Simulation summary

Q: What does r²SCAN give for electron self-trapping in NaCaSiO4H in P21 (remark: no self-trapped carrier was found)?
A: The E_ST is 0.00 eV.

Q: What does r²SCAN give for the (100) surface of SnGe7 in P-43m (ending in half a plane of SnGe over 2 Ge)?
A: The outward relaxation of surface Sn atoms relative to the slab center is -0.57 Å and the outward relaxation of surface Ge atoms relative to the slab center is -0.03 Å.

Task: estimate the r2SCAN with HSE06 band edges result for In on Cd's site in HgCdO2 in C2/m (remark: The perfect crystal gains by a distortion that a defect or a carrier set off in another calculation, so it is probably unstable at 0 K, and these numbers are for the undistorted form).
Answer: donor level (+1/0) above E_v 1.86 eV and donor level (+1/0) below E_c 0.07 eV

Q: What does r2SCAN+rVV10 with HSE06 band edges give for the Cu vacancy in MgCu2SiTe3S in Cm (defect formation energy minimized over growth conditions)?
A: The ΔE_f(q = 0) with the Fermi energy at the VBM is 0.64 eV and the ΔE_f(q = -1) with the Fermi energy at the VBM is 0.70 eV.

Q: What does r2SCAN with HSE06 band edges give for S substituting for O in WLi4O5 in P-1 (2i position, fractional coordinates 0.17, 0.81, 0.57) (remark: further charges may be stable)?
A: The transition level (+4/0) above E_v is 2.08 eV and the transition level (+4/0) below E_c is 2.98 eV.

Q: What does r²SCAN give for the (110) surface of Cu3Au-type InMg3 (half a layer of Mg termination above MgIn)?
A: The specific surface energy is 0.71 J m⁻².

Task: estimate the r2SCAN with HSE06 band edges result for Cr on Ga's site in Sr2GaGeN in P21/m (in the growth that favours it most).
Answer: ΔE_f(q = +2) with the Fermi energy at the VBM 2.89 eV, ΔE_f(q = +1) with the Fermi energy at the VBM 1.96 eV, ΔE_f(q = 0) with the Fermi energy at the VBM 1.95 eV and ΔE_f(q = -1) with the Fermi energy at the VBM 2.50 eV

Q: What does r2SCAN+rVV10 give for a substitutionally disordered alloy of Ru0.133Ge0.867Te in R3m?
A: The average volume per atom is 25.6 Å³ per atom.